crystal	functional	remark	log10 of the forward rate constant in s⁻¹ (200 °C)	log10 of the forward rate constant in s⁻¹ (300 °C)	log10 of the forward rate constant in s⁻¹ (400 °C)	log10 of the backward rate constant in s⁻¹ (300 °C, per site at unit coverages)
the reaction CH3CH* → CH3C* + H* on Ru(10-15)	harmonic transition-state theory on rev-vdW-DF2	this method missed its lab check on barriers	11.0	11.3	11.5	5.2